When RaBi2O6 [P-31m] is calculated with GGA-PBEsol, the hole effective mass m_h* harmonically averaged over directions is 1.879 m₀, the G_H is 29.61 GPa, the VRH-averaged elastic modulus E is 78.22 GPa, the C11 is 148.1 GPa and the C12 is 80.49 GPa. When CaCl₄ [P1̄, no. 2] is calculated with GGA-PBEsol, the atomic volume is 25.8 Å^3/atom. We ran GGA-PBEsol on ZrBi₂CaO₆ [R3, no. 146] (at 6 GPa) and found that its static relative permittivity is 32.6. We ran r²SCAN on Zn₂Ba₂AsSbF₂ [P4mm, no. 99] (-1.5% uniaxial strain along [100]) (remark: without LO-TO splitting) and found that its ω_max(Γ) is 264 cm-1.